A (100)-oriented surface of CrIr2Rh [#119] (3.8 Å thick film) was studied in MACE-MPA-0 (machine-learned potential), where its surface energy equals 2.3 J/m2.
Within MACE-MPA-0 (machine-learned potential), a (0001)-oriented surface of Pt4B [#166] (21.0 Å thick film) is found to have a surface energy of 1.2 J/m2.
Within HSE06, the (010) surface of Na2CN2 [C2/m] (14.8 Å film) is found to have a surface energy of 0.3 J/m2.
Within LDA, a (11-20)-oriented surface of InAl2NAs2 [#156] (9.6 Å thick film) (remark: doubtful: it includes the strain energy of another functional's geometry) is found to have a surface energy of 0.8 J/m2.
Within PET-OMat-S (machine-learned potential), a (110)-oriented surface of MgRuCoSi [#216] (12.3 Å thick film) is found to have a surface energy of 1.5 J/m2.
Within AM05, the (100) surface of MgCo2B2 [I4/mmm] (3.4 Å film) (remark: doubtful: it includes the strain energy of another functional's geometry) is found to have a surface energy of 2.8 J/m2.
Within HSEsol, a (100)-oriented surface of Hf3CoGe2 [#62] (15.8 Å thick film) (remark: doubtful: it includes the strain energy of another functional's geometry) is found to have a surface energy of 2.0 J/m2.
Within r2SCAN, the (100) surface of Zr2RuGe2 [P4/mbm] (12.9 Å film) is found to have a surface energy of 2.0 J/m2.
Within PBEsol, a (010)-oriented surface of Sr5Si4 [#12] (9.6 Å thick film) is found to have a surface energy of 0.9 J/m2.
Within EAM (force field), the (110) surface of Ti4TaAl5 [P2/m] (10.3 Å film) is found to have a surface energy of 1.3 J/m2.
Within r²SCAN+rVV10, the (100) surface of D022 NbAl3 [I4/mmm] (9.6 Å film) (remark: doubtful: it includes the strain energy of another functional's geometry) is found to have a surface energy of 2.4 J/m2.
The (10-10) surface of RuIr2Co2 [P-3m1] (4.6 Å film) was studied in LDA (remark: doubtful: it includes the strain energy of another functional's geometry), where its surface energy equals 3.7 J/m2.